Simulation summary

## Cs3F5 (space group Fdd2)
HSE results
computed band gap: 2.5 eV

## Zr₃CrCo₈ (space group R3m, No. 160)
r²SCAN results
nearest neighbours (Co–Co): 2.42 Å
nearest neighbours (Zr–Co): 2.75 Å
nearest neighbours (Cr–Co): 2.80 Å

## La₂Pt₂Al (space group C2/c, No. 15)
r²SCAN results
electrons per atom (filled shells, La 5d): 2.1
band centre from the Fermi level (filled shells, La 5d): -2.59 eV
electrons per atom (filled shells, La 4f): 0.2
band centre from the Fermi level (filled shells, La 4f): -2.29 eV
electrons per atom (filled shells, Pt 5d): 8.9
band centre from the Fermi level (filled shells, Pt 5d): -3.74 eV

## La₄Al₆O₁₅ (space group C2/c, No. 15)
r²SCAN results
electrons per atom (filled shells, La 5d): 1.1
band centre from the valence band top (filled shells, La 5d): -2.02 eV
electrons per atom (filled shells, La 4f): 0.2
band centre from the valence band top (filled shells, La 4f): -1.19 eV
electrons per atom (filled shells, Al 3p): 0.7
band centre from the valence band top (filled shells, Al 3p): -2.83 eV

## Mn₄CoRu (space group Cmmm, No. 65)
r²SCAN results
magnon bandwidth: 366 meV

## C₆H₈FNO₂ (space group P4₁, No. 76)
r2SCAN+rVV10 results
electron mass (in the ab plane): 4.1 m_e
electron mass (along c): 3.2 m_e

## Cu₂HgSiTe₃Se (space group Cm, No. 8)
r2SCAN+rVV10 shifted to the HSE06 gap results
computed onset above band gap: 0.21 eV
onset of direct absorption at 10 per μm: 1.83 eV
direct absorption at 589 nm: 18 per μm
efficiency of an ideal solar cell 0.5 μm thick by direct absorption: 20.2 %

## ordered Ba₃Sb₁.₅As₀.₅ (space group P2₁/c, No. 14)
r2SCAN+rVV10 results
distance to the next valence band: 0.00 eV